* O vacancy near the amorphous Al₂O₃/β-Ga₂O₃(-201) interface, 3-coordinated site (all Al) in amorphous Al₂O₃, 1.0 Å away from interface 2: r2SCAN (remark: one site in one model; one charge is only metastable; a lower structure may be missing; the same calculation in HSE06 missed its lab check) transition level above valence band of β-Ga2O3 (+2/+1) 4.06 eV, transition level above valence band of β-Ga2O3 (+2/0) 3.65 eV